First-principles data

monoclinic AsCaCoFO4 in #15 by r2SCAN+U -> 3d orbital population per Co atom (occupied states) 7.2, occupied Co 3d band center relative to the valence band maximum -2.16 eV, 4s orbital population per As atom (occupied states) 0.5, occupied As 4s band center relative to the valence band maximum -9.05 eV, 4p orbital population per As atom (occupied states) 1.2, occupied As 4p band center relative to the valence band maximum -5.41 eV
C18H16FeNO3Re in P-1 by r2SCAN+rVV10 -> 3d orbital population per Fe atom (occupied states) 6.7, occupied Fe 3d band center relative to the valence band maximum -0.59 eV, 2p orbital population per C atom (occupied states) 2.8, occupied C 2p band center relative to the valence band maximum -5.17 eV, 2p orbital population per O atom (occupied states) 4.6, occupied O 2p band center relative to the valence band maximum -4.20 eV
triclinic C6H9Cl3N2O5Sn in #2 by r2SCAN+rVV10 -> 3p orbital population per Cl atom (occupied states) 5.5, occupied Cl 3p band center relative to the valence band maximum -1.91 eV
orthorhombic AlAuCaMg in #38 by DFT-r2SCAN -> 5d orbital population per Au atom (occupied states) 9.7, occupied Au 5d band centre relative to EF -5.42 eV, 3p orbital population per Al atom (occupied states) 3.0, occupied Al 3p band centre relative to EF -2.49 eV
trigonal F6MnNiZn in #163 by r2SCAN+U -> 2p orbital population per F atom (occupied states) 5.8, occupied F 2p band center relative to the valence band maximum -4.29 eV
tetragonal BHfRhRu2 in #123 by DFT-r2SCAN -> 5d orbital population per Hf atom (occupied states) 2.7, occupied Hf 5d band centre relative to EF -2.79 eV, 4d orbital population per Ru atom (occupied states) 7.3, occupied Ru 4d band centre relative to EF -2.71 eV, 4d orbital population per Rh atom (occupied states) 8.2, occupied Rh 4d band centre relative to EF -3.37 eV
hexagonal Rh9Si2Y3Zr3 in #189 by DFT-r2SCAN -> 3p orbital population per Si atom (occupied states) 2.7, occupied Si 3p band centre relative to EF -4.45 eV
NaTl2U3Se8 in R3m by r2SCAN+rVV10 -> 6s orbital population per Tl atom (occupied states) 1.9, occupied Tl 6s band centre relative to EF -4.45 eV, 6p orbital population per Tl atom (occupied states) 1.0, 6d orbital population per U atom (occupied states) 2.4, 5f orbital population per U atom (occupied states) 2.8, occupied U 5f band centre relative to EF -0.92 eV